First-principles data

According to r2SCAN+rVV10, KNaLiBr3 (P21/m) has a principal EFG component Vzz at the K site of 0.95 ×10²¹ V/m², an EFG asymmetry parameter η at the K site of 0.31, an absolute value of eQV_zz/h at the potassium nucleus of 1.39 MHz, a max. NQR freq. (K) of 0.706 MHz, a principal EFG component Vzz at the Na site of 0.29 ×10²¹ V/m² and an EFG asymmetry parameter η at the Na site of 0.51.